## GaBa₁₁Sb₉ [Iba2, #45]
r²SCAN+rVV10 results
field gradient Vzz (Ga): 1.81 ×10²¹ V/m²
field gradient's asymmetry (Ga): 0.90
quadrupole coupling size (Ga): 7.47 MHz
highest NQR line (Ga): 4.21 MHz

## Fr₃Sb₂Cl₉ [P3̄m1, #164]
r²SCAN+rVV10 results
mean Bader basin volume (Fr): 42.4 Å³
mean Bader basin volume (Sb): 18.2 Å³
mean Bader basin volume (Cl): 32.9 Å³

## CuIn5S8 [F-43m]
r2SCAN meta-GGA results
energy above hull: 0.0 meV/atom
cohesive energy: 3.56 eV/atom
density: 4.81 g/cm³
experimental value: Cu0.5In2.5S4 (alloy, spinel, Fd-3m): density = 4.85 g/cm³ (X-ray density)

## SmMnSe₂O₆Cl [P1̄, #2]
r²SCAN+U results
net moment without 4f moments: 5 μB per formula unit
magnetisation without 4f moments: 0.33 T